Computed values

ordered Sb₂Se₁.₅Te₁.₅ in C2/m
functional: PBE+D3(BJ)
average volume per atom: 29 A^3/atom